First-principles data

formula & case & functional & ionization potential (IP) [eV] \\
\hline
B-tantalum pentoxide(110) surface & slab thickness = 9.1 Å & rMGGAC & 6.90 \\
Sn2GeS2Se4 & sheet & HSE06 hybrid DFT & 6.44 \\